HSE predicts that Zn2Si (Fm-3m) (+1% biaxial strain in the (001) plane) has a lowest Γ-point phonon frequency excluding acoustic modes (imaginary reported as negative) of 132.5 cm^-1. HSE gives Y2B3C (Imm2) an electronic DOS in a window of about ±0.2 eV centered on the Fermi energy of 0.194 states/eV per atom. HSE predicts that Cd2GeSiAs4 (I-4) (at 6 GPa) has a computed lowest direct bandgap of 1.455 eV. GGA-PBEsol predicts that trilithium arsenate (I4̄2m, no. 121) has a G_Hill of 37.43 GPa, a Young's modulus (Voigt–Reuss–Hill average) of 95.04 GPa, an elastic stiffness constant C11 of 98.40 GPa, an elastic stiffness constant C12 of 49.81 GPa and an elastic stiffness constant C13 of 57.00 GPa. GGA-PBEsol gives K₄SSe (R3̄m, no. 166) an ε(0) of 6.2. AM05 predicts that Mg3Au2Cu (Cmmm) has a formation enthalpy of -0.40 eV/atom. vdW-DF-cx predicts that InNbZr₂ (P4/mmm, no. 123) has a formation enthalpy of -0.21 eV/atom. HSE predicts that AlPtMo₃Ti₃ (R3, no. 146) has a computed band gap of 0.00 eV. GGA-PBEsol gives Ru₂Nb₂CN (Pm, no. 6) an electronic DOS in a window of about ±0.2 eV centered on the Fermi energy of 0.683 states/eV per atom, a G_Hill of 89.45 GPa, a Young's modulus (Voigt–Reuss–Hill average) of 238.1 GPa, an isotropically averaged Drude plasma energy of 3.318 eV, a ρ × λ (directional average) of 13.44 10⁻¹⁶ Ω m² and a polycrystalline Poisson's ratio ν (Hill average) of 0.331. HISS gives Al₆CuIrTi (P4mm, no. 99) an electronic DOS in a window of about ±0.2 eV centered on the Fermi energy of 0.294 states/eV per atom. GGA-PBEsol gives digallium triselenide (I4₁md, no. 109) (+1.2% biaxial strain in the (001) plane) (remark: without LO-TO splitting) a highest optical phonon frequency at Γ of 297 cm^-1. PET-OMAD-S (machine-learned potential) gives AlNiGe (F4̄3m, no. 216) (at 8 GPa) (remark: without LO-TO splitting) a highest optical phonon frequency at Γ of 328 cm^-1. GGA-PBEsol gives V₅Ta (P3̄m1, no. 164) a bulk elastic modulus of 196 GPa. PET-OMat-S (machine-learned potential) gives Al₂AgCuCo₄ (Cmmm, no. 65) (+3% biaxial strain in the (001) plane) a volume of 12.8 A^3/atom. GGA-PBEsol gives MoNb₂ (Cmcm, no. 63) a lowest Γ-point phonon frequency excluding acoustic modes (imaginary reported as negative) of 133.9 cm^-1. r²SCAN predicts that In₂ScYN₄ (P4mm, no. 99) has a lowest Γ-point phonon frequency excluding acoustic modes (imaginary reported as negative) of 103.5 cm^-1. r²SCAN gives TiCaTeO₆ (P312, no. 149) a D_calc of 4.481 g/cc, a mean nearest-neighbor separation of 1.983 Å, an a-axis lattice constant of 5.160 Å, a cell length c of 5.006 Å and an average Ca-site bond length (6 nearest neighbors) of 2.401 Å. HISS gives NiAs-type titanium(II) selenide (remark: doubtful: the run may have ended in a false, metastable or unconverged electronic or spin state; without LO-TO splitting) a highest optical phonon frequency at Γ of 292 cm^-1. HSE predicts that Al₄CuPtTi₂ (Amm2, no. 38) has an electronic DOS in a window of about ±0.2 eV centered on the Fermi energy of 0.464 states/eV per atom. GGA-PBEsol predicts that Cu₂CoSiSe₄ (I4̄2m, no. 121) (remark: not the ground state) has a formation enthalpy of -0.20 eV/atom. HSE gives AlLa₃S (Pm3̄m, no. 221) (on the lattice of La3ScS) a computed band gap of 0.00 eV. r²SCAN gives MgAs2O6 (P-31m) (-0.8% uniaxial strain along [11-20]) an E_strain of 0.648 meV atom⁻¹ and an axial stress under uniaxial loading (tensile positive) of -2.608 GPa. r²SCAN gives Pd₃Pt (I4/mmm, no. 139) a formation enthalpy of -0.02 eV/atom. PBEsol+DMFT predicts that MgTiSc₂N (P4/mmm, no. 123) has a long-time d-shell moment in the paramagnet (maximum over sites) of 0.260 μB, a max. d-shell μ_inst of 1.645 μB and a quasiparticle mass enhancement of 1.157.